GaLiS2 (P3m1), (11-20) surface, thickness t = 7.6 Å by LDA => ionization potential 6.13 eV
CdI2-type GeI2, 2D slab, 1L nanosheet by LDA => ionization potential 6.21 eV
rock-salt NaCl (Fm-3m), (110) surface, thickness t = 4.0 Å by LAK => ionization potential 6.93 eV [experiment: NaCl (Fm-3m): ionisation energy 9 eV]
ZnMgI4 (P2/m), 2D slab, number of layers: 2 by LDA => ionization potential 6.38 eV
Ga2S3 (Imm2), (100) surface, 9.1 Å film by SCAN => ionization potential 6.26 eV
Zn2CdSSe2 (P3m1), (11-20) surface, thickness t = 6.0 Å by PBEsol+D3 => ionization potential 5.70 eV
Al2ZnP2I2, 2D slab by PBE+D3(BJ) (remark: doubtful) => ionization potential 5.10 eV
SnTiS4 (Imma), (110) surface, thickness t = 12.5 Å by r2SCAN => ionization potential 6.30 eV
HfTiS4 (Pc), (010) surface, 6.2 Å film by revPBE => ionization potential 6.43 eV
cubic BaCl2 (Fm-3m), (111) surface, thickness t = 4.2 Å by LDA => ionization potential 7.23 eV
Sb2Se3, 2D slab by PBE+D3 => ionization potential 5.29 eV
SnPtS4, sheet by PBEsol => ionization potential 6.06 eV
LaSbO4 (Pbcn), (001) surface, 7.7 Å film by r2SCAN+D3(BJ) => ionization potential 6.51 eV
Ga2SeS (P-3m1), 2D slab, number of layers: 3 by PBE+D3(BJ) (remark: doubtful) => ionization potential 5.66 eV
zinc-blende InSb, (110) surface, thickness t = 18.8 Å by PBE => ionization potential 4.50 eV [experiment: ionisation energy 4.77 eV (single crystal, (110) face, photoelectric threshold)]
In3Ga2As5 (I-4m2), (100) surface, 8.5 Å film by LAK => ionization potential 5.16 eV
hexagonal-diamond Ge, (0001) surface, hydrogen-terminated film, 9.9 Å thick by PBEsol => ionization potential 4.30 eV
zinc-blende BP, (110) surface, thickness t = 8.0 Å by r2SCAN+D4 => ionization potential 5.87 eV
InAl5P6 (Cm), (010) surface, thickness t = 17.6 Å by r2SCAN => ionization potential 5.91 eV
cotunnite-type CaH2, (010) surface, thickness t = 5.4 Å by PBEsol => ionization potential 4.52 eV
wurtzite ZnS, (10-10) surface, thickness t = 13.1 Å by HSE06@PBE => ionization potential 6.79 eV [experiment: ZnS (phase not stated): ionisation energy 7.5 eV (photothreshold)]
ZnMg2O3 (Immm), (001) surface, thickness t = 9.1 Å by HSE06 => ionization potential 5.45 eV
ZnMgSSe (P3m1), (11-20) surface, thickness t = 6.1 Å by RPBE => ionization potential 5.93 eV
AlBN2 (Cm), (010) surface, 8.2 Å film by PBE => ionization potential 4.75 eV